r2SCAN gives Ta6TiW5 (Immm) an unscreened Drude plasma energy of 6.09 eV, a smallest principal Drude plasma energy ħω_p of 5.67 eV, an energy of the lowest-lying plasmon of 23.39 eV, a −ε′/ε″ (633 nm) of 0.08, a solar absorptance α_s (opaque) of 36 % and a visible light transmittance of a 10 nm film of 28 %. r2SCAN gives Pt3Pu (Pm-3m) an unscreened Drude plasma energy of 3.95 eV, an energy of the lowest-lying plasmon of 13.96 eV, a solar absorptance α_s (opaque) of 48 %, a visible light transmittance of a 10 nm film of 11 % and an absorptive part ε_2 of the interband dielectric function averaged from 800 to 2500 nm of 5.9. r2SCAN gives ErPdGa2 (Cmcm) an unscreened Drude plasma energy of 4.54 eV, a smallest principal Drude plasma energy ħω_p of 4.44 eV, an energy of the lowest-lying plasmon of 14.24 eV, a −ε′/ε″ (633 nm) of 0.12, a solar absorptance α_s (opaque) of 43 % and a visible light transmittance of a 10 nm film of 27 %. r2SCAN gives Pd5PtSc2 (Pbam) an unscreened Drude plasma energy of 4.52 eV, a smallest principal Drude plasma energy ħω_p of 4.25 eV, an energy of the lowest-lying plasmon of 9.04 eV, a solar absorptance α_s (opaque) of 45 %, a visible light transmittance of a 10 nm film of 11 % and an energy width ΔE of the hyperbolic window of 0.00 eV. r2SCAN gives AuPd5Pt4 (P4/mmm) an unscreened Drude plasma energy of 6.12 eV, a smallest principal Drude plasma energy ħω_p of 5.21 eV, a −ε′/ε″ (633 nm) of 1.0, a solar absorptance α_s (opaque) of 23 %, a visible light transmittance of a 10 nm film of 21 % and an energy width ΔE of the hyperbolic window of 0.00 eV. r2SCAN gives CoFeP2 (Pmn2_1) an unscreened Drude plasma energy of 3.13 eV, a smallest principal Drude plasma energy ħω_p of 2.42 eV, an energy of the lowest-lying plasmon of 22.56 eV, an interband transition threshold of 0.35 eV, a solar absorptance α_s (opaque) of 53 % and a visible light transmittance of a 10 nm film of 23 %. r2SCAN gives Ag2Ga10Sn (Fmmm) an unscreened Drude plasma energy of 6.84 eV, a smallest principal Drude plasma energy ħω_p of 5.88 eV, an energy of the lowest-lying plasmon of 13.21 eV, a −ε′/ε″ (633 nm) of 1.7, a solar absorptance α_s (opaque) of 13 % and a visible light transmittance of a 10 nm film of 11 %. r2SCAN predicts that Fe2InNb (P4/mmm) has an unscreened Drude plasma energy of 2.56 eV, a smallest principal Drude plasma energy ħω_p of 2.32 eV, an energy of the lowest-lying plasmon of 16.68 eV, a solar absorptance α_s (opaque) of 42 %, a visible light transmittance of a 10 nm film of 17 % and an energy width ΔE of the hyperbolic window of 0.00 eV. r2SCAN predicts that Au4Ge3PdSr2 (P-4m2) has an unscreened Drude plasma energy of 4.48 eV, a smallest principal Drude plasma energy ħω_p of 3.19 eV, an energy of the lowest-lying plasmon of 12.53 eV, a −ε′/ε″ (633 nm) of 0.05, a solar absorptance α_s (opaque) of 40 % and a visible light transmittance of a 10 nm film of 27 %. r2SCAN predicts that GeMoZr (Pnma) has an unscreened Drude plasma energy of 3.04 eV, a smallest principal Drude plasma energy ħω_p of 2.60 eV, an energy of the lowest-lying plasmon of 19.90 eV, a solar absorptance α_s (opaque) of 45 %, a visible light transmittance of a 10 nm film of 20 % and an energy width ΔE of the hyperbolic window of 0.00 eV. r2SCAN predicts that Al2Ca (Imma) has an unscreened Drude plasma energy of 3.40 eV, a smallest principal Drude plasma energy ħω_p of 2.55 eV, an energy of the lowest-lying plasmon of 12.82 eV, a solar absorptance α_s (opaque) of 42 %, a visible light transmittance of a 10 nm film of 14 % and an energy width ΔE of the hyperbolic window of 0.00 eV. r2SCAN gives Tm5Si3C (P63/mcm) an unscreened Drude plasma energy of 2.17 eV, a smallest principal Drude plasma energy ħω_p of 1.35 eV, an energy of the lowest-lying plasmon of 15.45 eV, a solar absorptance α_s (opaque) of 52 %, a visible light transmittance of a 10 nm film of 29 % and an energy width ΔE of the hyperbolic window of 0.00 eV.